Calculations on a substrate-free ZrO2 film with a thickness of 8 cation layers, cut parallel to the (011) plane of the polar Pca21 crystal (polar axis c, 1×2 cell, with 3 × (F⁻ added on the positive face and O replaced by F on the negative face) per 76 Å² cell) with PBEsol on r2SCAN+rVV10 geometries (remark: not checked against measurements; includes the effect of the field from its faces' net charge; the bare film is only metastable; it may have no barrier to the lower form; only metastable) yield a reaction energy per pair of surface charges added to the bare film, consuming HF and releasing H2O (negative = favorable) of -3.002 eV.
Calculations on a substrate-free HfO2 film with a thickness of 6 cation layers, cut parallel to the (010) plane of the polar Pca21 crystal (polar axis c, with 2 H2O taken up on each face per 26 Å² cell) with LDA on r2SCAN+rVV10 geometries (remark: the same calculation in r2SCAN+rVV10 missed its lab check; the bare film is only metastable) yield an adsorption energy per H2O relative to the bare film (negative if favorable) of -2.158 eV.